Simulation summary

## RbCO2 (Pbam), (010) surface, 11.3 Å film
sX-LDA results
remark: doubtful
electron work function: 4.2 eV